1. ZnGeAsP (space group Cc): DD-r2SCANH with spin-orbit coupling DD-r2SCANH minimum direct gap minus fundamental gap 0.03 eV
2. PtP2H2 (space group Pbca): DD-r2SCANH with spin-orbit coupling DD-r2SCANH minimum direct gap minus fundamental gap 0.00 eV
3. CoPS (space group Pmn21): DD-r2SCANH DD-r2SCANH minimum direct gap minus fundamental gap 0.70 eV
4. zinc beryllium telluride ZnBe3Te4 (space group I-42m): DD-r2SCANH with spin-orbit coupling DD-r2SCANH minimum direct gap minus fundamental gap 0.00 eV
5. magnesium scandium sulfide (space group P2/m): DD-r2SCANH DD-r2SCANH minimum direct gap minus fundamental gap 0.00 eV
6. Ba4ZrB9N9F12 (space group C2): DD-r2SCANH with spin-orbit coupling DD-r2SCANH minimum direct gap minus fundamental gap 0.12 eV
7. SiSeS (space group I4122): DD-r2SCANH with spin-orbit coupling DD-r2SCANH minimum direct gap minus fundamental gap 0.00 eV
8. Zr2Te4O11Cl2 (space group P-1): DD-r2SCANH with spin-orbit coupling DD-r2SCANH minimum direct gap minus fundamental gap 0.11 eV
9. calcium aluminum phosphide CaAl2P2 (space group P63/mmc): DD-r2SCANH DD-r2SCANH minimum direct gap minus fundamental gap 1.61 eV
10. TlH2SCl (space group Pmma): DD-r2SCANH with spin-orbit coupling DD-r2SCANH minimum direct gap minus fundamental gap 0.00 eV
11. Ba2PBr (space group R-3m): DD-r2SCANH with spin-orbit coupling DD-r2SCANH minimum direct gap minus fundamental gap 0.00 eV
12. Ag5PS4Cl2 (space group Amm2): DD-r2SCANH with spin-orbit coupling DD-r2SCANH minimum direct gap minus fundamental gap 0.26 eV